DFT results

[SCAN+rVV10] InGa2AlS6 (C2/c), (001) surface, 12.4 Å film (remark: doubtful: it includes the strain energy of another functional's geometry): surface energy = 0.62 J/m²
[SG4] tetragonal Y₄SiSe₃(100) surface (I4/mmm), 8.6 Å film (remark: doubtful: it includes the strain energy of another functional's geometry): surface energy = 0.69 J/m²
[DFT (LDA)] monoclinic NiAu₂(001) surface (C2/m), 13.4 Å film (remark: doubtful: it includes the strain energy of another functional's geometry): surface energy = 1.83 J/m²
[MS-B86bl] tetragonal CaPd₂InGa(100) surface (P4/nmm), 6.5 Å film (remark: doubtful: it includes the strain energy of another functional's geometry): surface energy = 0.90 J/m²
[PBEsol+D3(BJ)] trigonal Cs₃F₂Cl(101̄0) surface (P3̄m1), 3.8 Å film (remark: doubtful: it includes the strain energy of another functional's geometry): surface energy = 0.37 J/m²
[hybrid DFT (HSE06)] tetragonal Sr₄CaO₅(110) surface (I4/m), 16.9 Å film: surface energy = 0.92 J/m²
[hybrid DFT (HSE06)] hexagonal Hf₂PdP₂(112̄0) surface (P6₃/mmc), 7.8 Å film (remark: doubtful: it includes the strain energy of another functional's geometry): surface energy = 1.47 J/m²
[hybrid DFT (HSE06)] hexagonal NiSn₃(0001) surface (P6₃/m), 5.9 Å film (remark: doubtful: it includes the strain energy of another functional's geometry): surface energy = 0.46 J/m²
[DFT-PBEsol] trigonal AgCuAl₄(112̄0) surface (P3m1), 8.5 Å film: surface energy = 1.18 J/m²
[r2SCAN+SOC] tetragonal Ta₂AuAl(110) surface (P4mm), 8.0 Å film (remark: doubtful: it includes the strain energy of another functional's geometry): surface energy = 2.08 J/m²
[DFT-PBEsol] rhombohedral KGdTe₂(101̄0) surface (R3̄m), 7.7 Å film: surface energy = 0.63 J/m²
[DFT (r2SCAN)] Zr3PtN (Cmcm), (110) surface, 9.6 Å film: surface energy = 2.05 J/m²
[DFT-PBEsol] monoclinic Cd₂ZnTe₃(010) surface (Cc), 6.7 Å film: surface energy = 0.31 J/m²
[optB88-vdW] tetragonal BaRuP(101) surface (P4/nmm), 3.7 Å film (remark: doubtful: it includes the strain energy of another functional's geometry): surface energy = 0.99 J/m²
[CHGNet 0.3.0 (machine-learned potential)] hexagonal close-packed Al(101̄1) surface, 15.3 Å film: surface energy = 0.44 J/m² [observed: Al (fcc, Fm-3m): mean surface energy = 1.14 J/m²]
[DFT (r2SCAN)] tetragonal CuGeP₂(110) surface (I4̄2d), 3.7 Å film: surface energy = 0.84 J/m²